DFT results

With RPBE//rev-vdW-DF2, we obtain for the (10-10) surface of VSi2 (P6222) (outer planes as cut: Si2/Si/V2/Si at depths of 0.0/0.6/1.3/2.0 Å) (remark: not checked against measurements) a γ_surf (at mid-range chemical potentials) of 1.86 J/m². With r²SCAN (VASP), we obtain for interstitial Pt at the coherent twin boundary on (111) in Ge (Fd-3m) (charge 0, relative to its lowest site in the bulk) (remark: not checked against measurements) an E_seg (0.0 Å from the fault midplane, coordinated by 6 Ge, lowest of 2 distinct values) of -0.120 eV, a higher of 2 distinct segregation energies at 0.0 Å from the fault centre with 6 germanium neighbours of 0.551 eV, a segregation energy at a site with 6 germanium neighbours, 1.6 Å from the fault centre of -0.165 eV, a segregation energy at a site with 6 germanium neighbours, 4.9 Å from the fault centre of 0.010 eV, a segregation energy at a site with 6 germanium neighbours, 6.6 Å from the fault centre of 0.007 eV and a segregation energy at a site with 6 germanium neighbours, 8.2 Å from the fault centre of 0.012 eV. With ωB97X-D3(BJ), we obtain for gaseous RuCpH(CO)⁻ (doublet, anion of: carbonyl(cyclopentadienyl)hydridoruthenium) a Hirshfeld charge of the ruthenium atom of 0.09 e, a Cp ligand charge (Hirshfeld) of -0.51 e, a Hirshfeld charge of the lone H atom attached to the central Ru atom of -0.18 e, a q_Hirshfeld(CO) of -0.39 e, a Hirshfeld spin population ρ_spin(Ru) of 0.79 and a Hirshfeld spin density on the cyclopentadienyl ligand of 0.11. Calculations on the gas-phase reaction HfCl3(OMe) → HfHCl3 + HCHO with r²SCAN-D4//PBE0-D3(BJ) (remark: not checked against measurements) yield a ΔH(298 K) of reaction of 298.0 kJ mol⁻¹. With r²SCAN-D4//PBE0-D3(BJ), we obtain for the gas-phase reaction La(nacnac)3 → La(nacnac)2 + nacnac (nacnac: N,N'-dimethyl-2,4-pentanediiminato) (remark: not checked against measurements; the functionals disagree widely) a bond dissociation enthalpy (BDE) at 298 K of 401.0 kJ mol⁻¹. With optB86b-vdW, we obtain for a bilayer of WSSe (Se-W-S from the bottom) on WSe2 in AbA CaC stacking (sites lettered from the bottom, anions in capitals, strained to a common lattice) (remark: not checked against measurements; sensitive to the choice of valence shells) an energy difference ΔE with respect to the AbA BcB stacking order of -0.25 meV per unit cell and a van der Waals gap (distance between facing atomic planes) of 3.228 Å. Calculations on cleavage of the Si–O bond in Si(CH3)2(OH)-OSi(OH)3, a molecular model of low-k organosilicate glass, by aqueous H3PO4 (3 extra explicit H2O, [etchant] = 1 M, direct route, no adduct) with ωB97M-V/SMD//B3LYP-D4 (remark: this method missed its lab check; a structure keeps a stray imaginary mode) yield a Gibbs free energy of the reactant complex relative to the separated reactants at 25 °C of 6.7 kJ mol⁻¹. With B3LYP-D4/C-PCM, we obtain for the second transition state in the aqueous cleavage of the Si-O bond of Si(OH)3-OSO2OH (a cluster model of SiO2 in sulfuric acid) by water (3 further explicit waters, in pure water, associative path; at this point: Si-O breaks and H transfer) a Si(central)–O(leaving) bond length of 1.989 Å and an imag. freq. (abs. value) of 471 cm-1. Calculations on the tetragonal (P42/nmc) phase of ZrO2 doped with Ag on 6.25% of cation sites, with 4.69% of the O sites vacant for charge compensation (0 GPa, Zr30Ag2O61 quasirandom supercell, single configuration) with GGA-PBEsol (remark: the same calculation in r2SCAN+rVV10 missed its lab check; functionals disagree widely) yield a mean static k value at fixed strain of 66.0, a smallest principal component of the clamped static dielectric tensor of 23.2, an intermediate principal static dielectric constant at constant strain of 51.4 and a largest principal static dielectric constant at fixed strain of 123.4. With r²SCAN+rVV10, we obtain for the reaction [C4H10O2Si]H* + MoCl5 → [C4H10O2Si]MoCl4* + HCl at a full inhibitor layer of butyltrihydroxysilane (bound by Si(nBu)(OH)3 + H* → SiC4H11O2* + H2O; 2.8 per nm²), less one molecule per cell, on amorphous SiO2 surface with an OH density of 4.1 nm⁻² (supercell area of 1.45 nm²) (remark: not checked against measurements; one patch of a glass that a learned potential made; the separated products may be too high; the slab has a lower form) a ΔE, separated reactants → separated products of -0.36 eV. With r²SCAN+rVV10//rev-vdW-DF2, we obtain for (CH3)2NNH2 adsorbed on the Mo(110) surface (remark: the same calculation in rev-vdW-DF2 missed its lab check) an E_ads (negative if bound) of -1.97 eV and a formation energy relative to CH4(g), NH3(g) and H2(g) of 1.78 eV. Calculations on the gas-phase dissociative ionization e⁻ + GeMe2Cl → GeMe2 + Cl⁺ + 2 e⁻ with ωB97M-V//ωB97X-D3(BJ) (remark: not checked against measurements; a structure keeps a stray imaginary mode) yield a thermodynamic threshold energy at 0 K of 16.09 eV. Calculations on the polar Pca2₁ phase of Hf0.5Zr0.5O2 with 6.25 cat.% Ga and compensating vacancies on 1.56% of O sites (no applied stress, random alloy modelled by one Hf15Zr15Ga2O63 SQS, single-domain, axis convention: 1 the longest axis, 3 parallel to P on the fluorite-referenced branch) with HSE (remark: not checked against measurements) yield a C11 of 309 GPa, a C22 of 395 GPa, a C33 of 402 GPa, a C23 of 131 GPa, a C13 of 90 GPa and a C12 of 119 GPa. With HSE, we obtain for Nb on Si's site in β-Si3N4 (P63/m) (net spin 2 μB at charge -1 and 1 μB at charge -2) (remark: such values missed their lab check) an E(q = -1, Req of q = -2) − E(q = -1, Req of q = -1) of 1.23 eV, an electron–phonon coupling strength (Huang–Rhys factor) in charge state -1, from the geometry of charge state -2 of 25, an effective vibrational energy ħΩ of the charge -1 state along the -1/-2 configuration coordinate of 44 meV, an E(q = -2, Req of q = -1) − E(q = -2, Req of q = -2) of 0.85 eV, an electron–phonon coupling strength (Huang–Rhys factor) in charge state -2, from the geometry of charge state -1 of 19 and an effective vibrational energy ħΩ of the charge -2 state along the -1/-2 configuration coordinate of 37 meV. With rev-vdW-DF2, we obtain for *BH2OH → *BHOH + *H over Ru(0001) a B–H distance in the transition state, breaking bond of 1.77 Å, a magnitude of the TS imaginary frequency with the slab atoms held fixed of 277 cm-1 and a q_ads(TS), net Bader charge of -0.15 e. With r²SCAN + harmonic transition-state theory, we obtain for ordinary oxygen site in the vicinity of the interface of amorphous HfO2 on amorphous InGa3Zn2O8 (0.9 Å into the amorphous HfO2 from interface 2, total charge +1, reaction: O-H → H on another O, sought towards the channel's middle) (remark: one path at one site in one model; only H's modes are counted; no tunnelling; not checked against measurements) a reverse H/D kinetic isotope effect at 125 °C of 3.7 and a reverse H/D kinetic isotope effect at 400 °C of 2.3. With HSE, we obtain for C on N's site in wurtzite AlN (P63mc) (charge +2, spin 1/2, about Cs symmetry, nucleus: N with 1 C at 1.59 Å and 3 Al at 1.81 to 2.01 Å, 1.59 Å from the atom with the most spin) (remark: this charge is never the stable one; the ground state is unsure) a l = 1 component of the spin population in the atom's PAW sphere of 0.057 electrons. Calculations on interstitial H near the interface of amorphous Al2O3 on amorphous InGaZn4O7 (4.4 Å into the amorphous InGaZn4O7 from interface 2, bonded to 1 O at charge +1, bonded to 1 In + 1 Zn at charge -1) with HISS (remark: one site in one model; one charge is only metastable; the glass itself may hold the carrier; its depth differs with its charge; the same calculation in HSE06 missed its lab check) yield a trap energy ET − EV for the +1/-1 transition, with respect to the a-InGaZn4O7 valence band of 3.71 eV. With r²SCAN+rVV10 on rescaled rev-vdW-DF2 geometries, we obtain for Hf substituting for one Si atom at a depth of 4.4 Å in Si-terminated tetragonal WSi2(112) (remark: the same calculation in rev-vdW-DF2 missed its lab check on pure metals) a substitution energy of Hf for Si relative to bulk Hf and bulk Si of 1.28 eV. With r²SCAN-D4//PBE0-D3(BJ), we obtain for the gas-phase reaction SnCl2(thf) → SnCl2 + THF (thf: tetrahydrofuran) (remark: not checked against measurements) a bond dissociation enthalpy (BDE) at 298 K of 83.5 kJ mol⁻¹. Calculations on the reaction HBr(g) → HBr(surface, split or whole) on w-ZnO(10-10) (wurtzite) following HBr adsorption on the clean surface to θ = 1.5 nm⁻² (cell area 1.34 nm²) with rev-vdW-DF2//r²SCAN+rVV10 (remark: not checked against measurements) yield an integral reaction energy at this coverage, averaged from zero coverage of -2.31 eV and an incremental reaction energy, averaged from 0.7 per nm² up to this coverage of -2.45 eV. With HSE06+rVV10 on r²SCAN+rVV10 geometries, we obtain for Co adatom on a free-standing 1T-ZrS2 monolayer with a nearest-neighbour S divacancy across the layer, one vacancy in the top and one in the bottom face (adsorption minimum, periodically repeated 46-atom sheet) (remark: the spin state depends on the k-mesh) a highest occupied level relative to vacuum on the atom side of -5.36 eV and a lowest unoccupied molecular orbital (LUMO) energy with respect to the vacuum on the atom's side of the sheet of -5.00 eV. With r²SCAN on PBEsol geometries, we obtain for randomly placed Si vacancies in Mo5Si3 (I4/mcm) (6.2 per 100 lattice sites, or 17% of the Si sites) an estimated relative weight of Si states in the Fermi-level PDOS of 1 % and an estimated relative weight of Mo states in the Fermi-level PDOS of 99 %. With ωB97M-V/SMD//B3LYP-D4, we obtain for the Si–N bond-breaking reaction between HF2⁻ and a cluster mimicking silicon nitride (Si(NHSiH3)2(NH2)-NHSiH3) under aqueous conditions (with 3 extra explicit water molecules and 1 M etchant, via an associative route) (remark: this method missed its lab check) a Gibbs free energy of the reactant complex relative to the separated reactants at 25 °C of 20.8 kJ mol⁻¹, a relative Gibbs energy of TS1 (Si-F formation, 25 °C, separated reactants taken as zero) of 32.1 kJ mol⁻¹, a relative free energy ΔG of the adduct IM1 at 25 °C (separated reactants taken as zero) of -34.3 kJ mol⁻¹, a ΔG(TS2, 2 H transfers) vs. separated reactants at 25 °C of 45.5 kJ mol⁻¹, a relative free energy at 25 °C of the adduct formed as the second intermediate, with the sum of the isolated reactants set to zero of 45.0 kJ mol⁻¹ and a G(INT3, adduct) − G(separated reactants) at 25 °C of 10.2 kJ mol⁻¹. With r²SCAN-D4//ωB97X-D3(BJ), we obtain for gaseous RuCl(CO)⁻ (triplet, anion of: carbonylchlororuthenium) (remark: the singlet is spin-contaminated, so the true gap is probably about twice this) an E(singlet) − E(triplet) of 0.36 eV. With r²SCAN, we obtain for an O atom (bonded to 3 In; 3.31 Å from the defect) at interstitial H (charge +1; as a hydroxyl; nearest metals Ga at 2.4 Å, In at 2.7 Å, Ga at 2.8 Å, In at 2.9 Å and In at 3.1 Å) in a-InGaO (In:Ga = 1:1) (remark: such values missed their lab check; a learned potential made the glass; includes a lasting rearrangement of the glass) a ¹⁷O quadrupole coupling constant (C_Q) of 3.86 MHz and an EFG tensor asymmetry of 0.85. Calculations on the gas-phase reaction Al(CH3CH(CH3)O)I2 → Al(CH3CH(CH3)O)I + I with CCSD(T)//PBE0-D3(BJ) (remark: not checked against measurements) yield an enthalpy change for the reaction at 298 K of 336.0 kJ mol⁻¹. With ωB97M-V//r²SCAN+rVV10, we obtain for the etch step (*Ge)(*Si)(*SiCl)SiCl + HCl(g) → (*Ge)(*Si)SiCl2 + *SiHCl (HCl breaking the Si-Si dimer bond; Ge in place of one of the site's Si neighbours) on (2×1)-reconstructed Si(100) carrying one Cl on every dimer atom (cell area 1.18 nm²) (remark: not checked against measurements) a ΔE_ads before reaction (negative if bound) of -0.15 eV and a reaction energy relative to the separated reactants of -0.22 eV. With PBE0-D3(BJ)//ωB97X-D3(BJ), we obtain for the gas-phase dissociation SiMe2(SiMe3) → SiMe(SiMe3) + CH3 (remark: not checked against measurements) a BDE at 0 K of 3.08 eV. Calculations on the gas-phase dissociative electron attachment e⁻ + SnFBr → SnF⁻ + Br with PBE0-D3(BJ)//ωB97X-D3(BJ) (remark: not checked against measurements) yield a thermodynamic threshold energy at 0 K of 2.34 eV. Calculations on the reaction Si-C + HF → Si-F + H-C of one molecule with one Si-C bond in amorphous SiCN:H dielectric whose H atomic fraction is 39% (represented by Si36N22C28H54) (one representative site: d(Si–C) = 1.91 Å, attacked Si neighbors 1 N + 3 C, leaving C neighbors 4 Si, ∠Si–C–Si = 99°, 102°, 108° from this bond) with r²SCAN on r²SCAN+rVV10 geometries (remark: not checked against measurements; the glass is a bond-switching model) yield an E(pre-reaction complex) − E(empty glass) − E(free molecule) of -0.26 eV. Calculations on the dissociative (e,2e) reaction of gas-phase SiCl2 leading to neutral SiCl and the Cl⁺ ion with B2GP-PLYP-D3(BJ)//ωB97X-D3(BJ) (remark: not checked against measurements) yield a thermodynamic threshold energy at 0 K of 17.27 eV.